With DFT (r2SCAN), we obtain for a Zn atom (bonded to 4 O; 3.49 Å from the defect) at an O vacancy holding two H (charge 0; as two H on metals; the missing O was bonded to 2 Ga and 1 Zn; nearest metals Ga at 1.9 Å, Zn at 2.1 Å, Ga at 2.5 Å, Ga at 3.1 Å and Zn at 3.4 Å) in InGaZnO4 in the amorphous state (remark: such values missed their lab check; a learned potential made the glass) a quadrupole coupling C_Q of ⁶⁷Zn of 16.5 MHz and a field-gradient asymmetry η of 0.57.